Calculated properties

r2SCAN predicts that NiFeLi2H6 (Fm-3m) (remark: the magnetic order is undecided) has a largest atomic magnetic moment of 1.00 μB, a μ0M of 0.34 T and an absolute spin polarisation at the Fermi level of 100 %.
r²SCAN+rVV10 gives NiSO4 (Cmcm) a largest atomic magnetic moment of 1.68 μB, a μ0M of 0.00 T and an energy gain of the FM state over the most stable alternative spin configuration of -17.2 meV per magnetic atom. Experiment gives NiSO4 (Cmcm) an ordered moment of 2.1 μB (orthorhombic, for Ni, 4.2 K).
r2SCAN gives Mn3Sm4Sb2O6 (I4/mmm) (remark: 4f moments left out) a largest atomic magnetic moment of 3.95 μB, a μ0M of 0.00 T, an absolute spin polarisation at the Fermi level of 0.0 % and an energy gain of the FM state over the most stable alternative spin configuration of -220 meV per magnetic atom.
r2SCAN gives Nb2LiO4 (Pmma) (remark: the magnetic order is undecided) a largest atomic magnetic moment of 0.14 μB, a μ0M of 0.00 T, an absolute spin polarisation at the Fermi level of 0.0 % and an energy gain of the FM state over the most stable alternative spin configuration of 0.0 meV per magnetic atom.